Calculated properties

| Compound | Symmetry | Case | Theory | Remark | Result |
|---|---|---|---|---|---|
| monoclinic HfO2 | P21/c | iron substituting for hafnium (Fe_Hf), charge +1, spin 5/2, about C1 symmetry, nucleus: O with 3 Hf at 2.04 to 2.17 Å, 4.01 Å from the atom with the most spin | HSE06 | - | ¹⁷O isotropic hyperfine coupling constant -1.95 MHz; oxygen-17 anisotropic hyperfine constant b, defined by A∥ = a + 2b -1.68 MHz; nuclear quadrupole coupling constant of ¹⁷O 1.30 MHz; EFG asymmetry parameter η 0.83; integrated spin magnetization in the atom's Voronoi volume 0.043 electrons; s contribution to the site's PAW-sphere spin magnetisation 0.002 electrons |
| isolated Cu adatom at an Ta-alloyed close-packed step edge on Cu(100) (Ta in alternate edge sites) | - | - | transition-state theory on RPBE with PBEsol's prefactor | the same calculation in r2SCAN+rVV10 missed its lab check on barriers; the added element's arrangement is assumed; the prefactor is assumed, and may be tenfold off | step-edge exchange rate per path for adatom descent at 25 °C 1.4e+10 s⁻¹; step-edge exchange rate per path for adatom descent at 100 °C 4.2e+10 s⁻¹; step-edge exchange rate per path for adatom descent at 250 °C 1.5e+11 s⁻¹ |
| Cu2GaSr | R-3m | - | r²SCAN with spin–orbit coupling | not checked against measurements | (ħω_p,a)² 48.0 eV²; (ħω_p,c)² 5.58 eV² |
| Sc + Bi system (two neutral atoms in free space) | - | lowest electronic state found, spin-unrestricted | scalar-relativistic r²SCAN | - | N↑ − N↓ at 2.4 Å separation 0.00 |
| CHF2CF2CHF⁺ + H + 2e⁻ channel in electron ionization of gaseous CHF2CF2CH2F | - | parent molecule: 1,1,2,2,3-pentafluoropropane | PBE0-D3(BJ)//ωB97X-D3(BJ) | - | thermochemical reaction threshold ΔE(0 K) 13.32 eV |
| H interstitial in low-density amorphous InGaZnO4 (5.24 g/cm³) | - | mean over O sites bonded to 1 In + 3 Zn | r2SCAN | a learned potential made the glass; not checked against measurements | energy relative to the average O site, charge +1 -0.05 eV |
| amorphous In-Ga-Zn-O (In:Ga:Zn = 1:1:2) | - | O atom (bonded to 1 Ga and 3 Zn; 3.00 Å from the defect) at an O vacancy holding one H (charge -1; as H on metal; the missing O was bonded to 1 In, 1 Ga and 2 Zn; nearest metals In at 1.7 Å, In at 2.1 Å, Zn at 2.2 Å, Ga at 2.7 Å and Zn at 3.2 Å) | HSE06 on r²SCAN geometries | such values missed their lab check; a learned potential made the glass; metals trap two of the electrons, and in HSE06 such forms are almost never as stable as charge +1; includes a lasting rearrangement of the glass | ¹⁷O quadrupolar coupling constant C_Q 2.07 MHz |
| gas-phase reaction BiMe2(NCO) → BiMe2 + NCO | - | - | a collision-limit estimate on PBE0-D3(BJ) | not checked against measurements | upper bound on log10(k∞/s⁻¹) at 200 °C -16.1; upper bound on log10(k∞/s⁻¹) at 300 °C -10.2; upper bound on log10(k∞/s⁻¹) at 400 °C -6.0 |